First-principles data

compound & symmetry & system & functional & energy of substitution [eV] \\
\hline
LaCo & R-3m & Au substituting for Co, 1 of 14 replaced & DFT-HSE06 & -1.5 \\